[HSE06] HfZrO4 (hafnium zirconate) in Pc, Sr-Ta pair (Sr_Hf–Ta_Hf), polar orthorhombic phase, Hf and Zr in alternate (001) planes, charge -2, spin 1/2, about C1 symmetry, nucleus: Ta with 7 O at 2.02 to 2.33 Å, part of the defect and with the most spin (remark: transition-metal guests' couplings missed their lab check; much of the isotropic part may be the PAW potential's error; the PAW potential made test molecules' isotropic parts too large; the orbital term is left out, and may be large; the isotropic part lacks core polarization; in a test radical the isotropic part was over 25% off the all-electron value): smallest-magnitude principal value of the ¹⁸¹Ta hyperfine coupling tensor = -360 MHz, intermediate-magnitude principal value of the ¹⁸¹Ta hyperfine coupling tensor = -411 MHz, principal ¹⁸¹Ta hyperfine coupling constant (largest in magnitude) = -612 MHz
[r²SCAN] GaN (gallium mononitride), Cd-Mn pair (Cd_Ga–Mn_Ga), lowest-energy structure taken separately for each charge (remark: not checked against measurements): lowest principal value of the force dipole tensor at defect charge q = 0 (positive when it dilates the crystal) = 6.6 eV, second-largest principal component of the elastic dipole tensor for charge state 0 (positive if the defect expands the lattice) = 7.7 eV, largest principal value of the elastic dipole tensor in charge state 0 (positive for lattice expansion) = 13.3 eV